compound	symmetry	functional	strain at the best match to Fe(001) that keeps its symmetry [%]	smallest cell that fits Fe(001) within 2% [Å²]	strain at the best simple match to Fe(001) [%]
KMn4Ru2Te2	I4/mmm	DFT-r2SCAN	0.9	16	0.9